Computed values

Compound	Space group	Case	Theory	Remark	Result
HfZrCuP	P21/m	-	MACE-MPA-0 (machine-learned potential)	-	bulk modulus 158 GPa
SrPbF4	R-3m, #166	-	r²SCAN	-	volume per atom 17 A^3/atom
WS3	P4/ncc	-	RPBE	doubtful: it includes the strain energy of another functional's geometry	relative energy vs. the P6/mmm polymorph -241.0 meV atom⁻¹
Pd6Ge2Si	P-6, #174	-	PET-OMAD-S (machine-learned potential)	-	bulk modulus 169 GPa
ordered Hf0.5Zr0.5O2	P-4m2, #115	+3% uniaxial deformation along [001]	GGA-PBE	doubtful	harmonic average of the effective mass of holes over crystal directions 1.317 m_0
ZrPtS2Se2	P-3m1	-	PBE+D3(BJ)	-	frequency of the lowest Γ-point optical mode (negative values denote imaginary frequencies) 22.68 cm⁻¹
Ag3Sn	P-6m2, #187	pressurized to 10 GPa	DFT-LDA	-	dilatation ΔV/V -7.456 %
SnSiO4	P2	-1% biaxial strain in the (001) plane	GGA-PBE	-	distance from Si to its farthest first-shell neighbor 1.653 Å; (001) out-of-plane strain 0.552 %